DFT results

According to HSE06 ΔSCF on r2SCAN geometries, the Li_Ga–Sc_Ga complex in wurtzite gallium nitride in #186 (charge -2, atom: Li with 4 N at 2.01 to 2.05 Å, part of the defect) (remark: such values missed their lab check, which had only other elements) has a ΔEB(Li 1s) relative to Li_Ga (q = -2) of 0.07 eV. According to PBEsol ΔSCF on r2SCAN geometries, Al on Ga's site next to Li on Ga's site in β-Ga2O3 in C2/m (charge -2, on the Ga site with 6 O at 1.94 to 2.07 Å, atom: Li with 6 O at 1.97 to 2.29 Å, part of the defect) (remark: such values missed their lab check, which had only other elements) has a ΔEB(Li 1s) relative to Li_Ga (q = -2) of 0.03 eV. According to PBEsol ΔSCF on r2SCAN geometries, the Zr_Hf–Li_i complex in baddeleyite-type hafnium oxide (charge +1, atom: Li with 5 O at 1.81 to 2.17 Å and 3 Hf at 2.43 to 2.84 Å, part of the defect) (remark: such values missed their lab check, which had only other elements) has a ΔEB(Li 1s) relative to Li_Hf (q = -3) of 1.07 eV. At the HSE06 ΔSCF on r2SCAN geometries level, the In_Zn–Li_Zn complex in sphalerite zinc selenide (charge 0, atom: Li with 4 Se at 2.45 to 2.49 Å, part of the defect) (remark: such values missed their lab check, which had only other elements) shows a ΔEB(Li 1s) relative to Li_Zn (q = -1) of 0.37 eV.